Simulation summary

| crystal | system | theory | remark | adsorption-induced change in cell dipole moment, positive with the positive end outward [e Å] | ZPE correction to the adsorption energy [eV] | harmonic-limit adsorption entropy at 250 °C, 1 bar [J/(mol K)] |
|---|---|---|---|---|---|---|
| methylated amorphous SiO₂ with 2.8 × 10¹⁴ Si-CH₃/cm² and 1.4 × 10¹⁴ OH/cm² (SiOCH model) | 2,2,6,6-tetramethyl-3,5-heptanedione (enol) adsorbed, 1.45 nm² of surface per supercell | r2SCAN+rVV10 | one patch of a glass that a learned potential made; the slab may have a lower form | 0.25 | 0.06 | -207 |